At the r2SCAN level, an O atom (bonded to 3 In; to 4 In without the defect; 1.56 Å from the defect) at interstitial H (charge +1; as a hydroxyl; nearest metals Zn at 2.4 Å, Ga at 2.5 Å, In at 2.6 Å, In at 2.8 Å and In at 2.9 Å) in a-In–Ga–Zn–O with cation ratio In:Ga:Zn = 4:1:1 (remark: not checked against measurements; a learned potential made the glass; without the cell's charged background, about 0.2 eV higher per unit of positive charge; with the core hole its sign may differ) shows an initial-state oxygen 1s core-electron binding energy minus its mean value in the film without defects of 0.37 eV and a change in the atom's initial-state O 1s binding energy on introducing the defect of 0.24 eV.
According to r2SCAN, an O atom (bonded to 4 In; 3.14 Å from the defect) at an O vacancy with one H 2.1 Å away (charge -1; as H on metal; the missing O was bonded to 3 In; the metals nearest to the vacant site are In at 1.6 Å, In at 1.8 Å, In at 2.1 Å, In at 3.6 Å and In at 3.8 Å) in non-crystalline In₂O₃ (remark: not checked against measurements; a learned potential made the glass; it may ionize in a larger cell; metals trap two of the electrons, and in HSE06 such forms are almost never as stable as charge +1; without the cell's charged background, about 0.2 eV higher per unit of positive charge; with the core hole its sign may differ) has an initial-state oxygen 1s core-electron binding energy minus its mean value in the film without defects of -0.06 eV and a change in the atom's initial-state O 1s binding energy on introducing the defect of -0.01 eV.
According to r2SCAN, an O atom (bonded to 3 Ga; 3.05 Å from the defect) at an O vacancy with one H 2.6 Å away (charge -1; as H on metal; the missing O was bonded to 4 Ga; the metals nearest to the vacant site are Ga at 1.5 Å, Ga at 1.8 Å, Ga at 2.3 Å, Ga at 2.3 Å and Ga at 3.3 Å) in amorphous Ga2O3 (remark: not checked against measurements; a learned potential made the glass; metals trap two of the electrons; without the cell's charged background, about 0.2 eV higher per unit of positive charge; with the core hole its sign may differ) has an initial-state oxygen 1s core-electron binding energy minus its mean value in the film without defects of -0.13 eV and a change in the atom's initial-state O 1s binding energy on introducing the defect of -0.19 eV.
According to r2SCAN, an O atom (bonded to 3 In and 1 Ga; 3.29 Å from the defect) at an O vacancy (charge 0; the missing O was bonded to 3 In; nearest metals In at 1.6 Å, In at 2.2 Å, In at 2.6 Å, In at 2.8 Å and Ga at 3.0 Å) in amorphous In-Ga-O with In:Ga = 3:1 (remark: not checked against measurements; a learned potential made the glass; with the core hole its sign may differ) has an initial-state oxygen 1s core-electron binding energy minus its mean value in the film without defects of 0.03 eV and a change in the atom's initial-state O 1s binding energy on introducing the defect of 0.01 eV.
At the r2SCAN level, an O atom (bonded to 3 Ga and 1 Zn; 3.41 Å from the defect) at an O vacancy holding one H (charge +1; as H on metal; the missing O was bonded to 2 Ga and 2 Zn; nearest metals Ga at 1.7 Å, Ga at 2.2 Å, Zn at 2.5 Å, Zn at 2.5 Å and Zn at 2.9 Å) in amorphous Ga-Zn-O with Ga:Zn = 2:1 (remark: not checked against measurements; a learned potential made the glass; without the cell's charged background, about 0.2 eV higher per unit of positive charge; with the core hole its sign may differ) shows an initial-state oxygen 1s core-electron binding energy minus its mean value in the film without defects of -0.07 eV and a change in the atom's initial-state O 1s binding energy on introducing the defect of 0.15 eV.
At the r2SCAN level, an O atom (bonded to 2 In and 2 Zn; to 2 In and 1 Zn without the defect; 2.94 Å from the defect) at interstitial H (charge -1; as H on metal; nearest metals Zn at 1.6 Å, Zn at 1.8 Å, Zn at 2.9 Å, In at 2.9 Å and In at 3.1 Å) in amorphous In-Zn-O with In:Zn = 2:1 (remark: not checked against measurements; a learned potential made the glass; usually not the lowest form at this charge; without the cell's charged background, about 0.2 eV higher per unit of positive charge; with the core hole its sign may differ) shows an initial-state oxygen 1s core-electron binding energy minus its mean value in the film without defects of -0.40 eV and a change in the atom's initial-state O 1s binding energy on introducing the defect of 0.01 eV.
At the r2SCAN level, an O atom (bonded to 1 Ga and 3 Zn; 3.10 Å from the defect) at an O vacancy holding one H (charge +1; as H on metal; the missing O was bonded to 1 Ga and 3 Zn; nearest metals Ga at 1.9 Å, Zn at 2.0 Å, Zn at 2.5 Å, Zn at 2.6 Å and Zn at 3.5 Å) in amorphous Ga-Zn-O with Ga:Zn = 1:2 (remark: not checked against measurements; a learned potential made the glass; without the cell's charged background, about 0.2 eV higher per unit of positive charge; with the core hole its sign may differ) shows an initial-state oxygen 1s core-electron binding energy minus its mean value in the film without defects of 0.26 eV and a change in the atom's initial-state O 1s binding energy on introducing the defect of 0.00 eV.
According to r2SCAN, an O atom (bonded to 2 In and 1 Zn; 3.99 Å from the defect) at interstitial H (charge -1; as a hydroxyl; nearest metals In at 2.5 Å, In at 2.6 Å, In at 2.6 Å, Ga at 2.7 Å and Zn at 3.0 Å) in a-In–Ga–Zn–O with cation ratio In:Ga:Zn = 5:1:3 (remark: not checked against measurements; a learned potential made the glass; it may ionize in a larger cell; metals trap two of the electrons, and in HSE06 such forms are almost never as stable as charge +1; without the cell's charged background, about 0.2 eV higher per unit of positive charge; with the core hole its sign may differ) has an initial-state oxygen 1s core-electron binding energy minus its mean value in the film without defects of -0.57 eV and a change in the atom's initial-state O 1s binding energy on introducing the defect of 0.11 eV.
According to r2SCAN, an O atom (bonded to 1 In and 2 Ga; 2.59 Å from the defect) at an O vacancy holding one H (charge +1; as H on metal; the missing O was bonded to 4 Ga; nearest metals Ga at 1.9 Å, Ga at 2.2 Å, Ga at 2.3 Å, Ga at 2.5 Å and Ga at 3.3 Å) in amorphous In-Ga oxide (In:Ga = 1:5) (remark: not checked against measurements; a learned potential made the glass; without the cell's charged background, about 0.2 eV higher per unit of positive charge; with the core hole its sign may differ) has an initial-state oxygen 1s core-electron binding energy minus its mean value in the film without defects of 0.54 eV and a change in the atom's initial-state O 1s binding energy on introducing the defect of 0.22 eV.
According to r2SCAN, an O atom (bonded to 4 Zn; 2.37 Å from the defect) at interstitial H (charge +1; as a hydroxyl; nearest metals Zn at 2.3 Å, Zn at 2.3 Å, Zn at 2.5 Å, Zn at 2.6 Å and Zn at 2.6 Å) in amorphous Ga-Zn-O with Ga:Zn = 1:5 (remark: not checked against measurements; a learned potential made the glass; without the cell's charged background, about 0.2 eV higher per unit of positive charge; with the core hole its sign may differ) has an initial-state oxygen 1s core-electron binding energy minus its mean value in the film without defects of -0.01 eV and a change in the atom's initial-state O 1s binding energy on introducing the defect of 0.10 eV.
At the r2SCAN level, an O atom (bonded to 2 In, 1 Ga and 1 Zn; 2.98 Å from the defect) at interstitial H (charge -1; as H on metal; nearest metals Ga at 1.7 Å, In at 2.2 Å, Ga at 2.8 Å, Zn at 2.9 Å and In at 3.0 Å) in amorphous In-Ga-Zn oxide (In:Ga:Zn = 2:3:1) (remark: not checked against measurements; a learned potential made the glass; usually not the lowest form at this charge; includes a lasting rearrangement of the glass; without the cell's charged background, about 0.2 eV higher per unit of positive charge; with the core hole its sign may differ) shows an initial-state oxygen 1s core-electron binding energy minus its mean value in the film without defects of -0.06 eV and a change in the atom's initial-state O 1s binding energy on introducing the defect of 0.04 eV.
At the r2SCAN level, an O atom (bonded to 1 In and 2 Ga; 3.67 Å from the defect) at an O vacancy (charge +2; the missing O was bonded to 3 Ga; nearest metals Ga at 1.8 Å, Ga at 2.1 Å, Ga at 2.8 Å, In at 3.1 Å and Ga at 3.5 Å) in amorphous In-Ga oxide (In:Ga = 1:2) (remark: not checked against measurements; a learned potential made the glass; without the cell's charged background, about 0.2 eV higher per unit of positive charge; with the core hole its sign may differ) shows an initial-state oxygen 1s core-electron binding energy minus its mean value in the film without defects of -0.16 eV and a change in the atom's initial-state O 1s binding energy on introducing the defect of 0.04 eV.